Computed values

crystal  symmetry  system  theory  remark  result
ordered Mg₀.₅Zn₀.₅O  R3m  -  DFT (LDA)  doubtful  hole mass (harmonic mean over directions) 0.744 m_e
YLuCl₆  -  two-dimensional (2D) nanosheet, in-plane ε_xx = ε_yy = +0.75%  DFT-r2SCAN  -  electron affinity 3.01 eV
TaWCN  Cm  ε_[010] = +4.5%, uniaxial  DFT-PBE  -  density of states at the Fermi level 0.094 states/eV per atom
ordered Hf₀.₇₅Ti₀.₂₅N  R3̄m  (0001) biaxial strain, ε = +1%  DFT-PBEsol  -  density of states within about 0.2 eV of the Fermi level 0.317 states/eV per atom; energy relative to the unstrained cell 3.186 meV/atom; mean in-plane stress, positive in tension 4.685 GPa
Cu5Zn2O7  C2/m  -  WC  -  density of states within about 0.4 eV of the Fermi level 0.626 states/eV per atom; spin polarisation near the Fermi level -1.07 %; largest spin moment on one atom 0.149 μB
B2 RhAl  Pm-3m  -  DFT-PBEsol  -  density of states within about 0.2 eV of the Fermi level 0.268 states/eV per atom
Y₃GaO₆  Cmc2₁  -  DFT-PBEsol  -  longest distance from Ga to its first shell of neighbours 1.878 Å
SiSSe  P3m1  on the lattice of GeSSe  PBE+D3(BJ)  -  bulk modulus 29 GPa
WPtPd₂Si₄  Pm  -  DFT-PBE  -  density of states within about 0.2 eV of the Fermi level 0.423 states/eV per atom
HfNb5N6  P-31m  -  MACE-MPA-0 (machine-learned potential)  -  bulk modulus 362 GPa
Sc₃La  Fm3̄m  -  PET-MAD-S 1.6 (machine-learned potential)  -  lowest optical phonon at the zone centre (negative if imaginary) 72.33 cm⁻¹
Cs₂NaAlCl₆  Fm3̄m  -  DFT-PBEsol  -  shear modulus (Hill average) 13.93 GPa; Young's modulus (Hill average) 34.97 GPa; elastic constant C11 44.12 GPa; elastic constant C12 13.69 GPa; elastic constant C44 13.13 GPa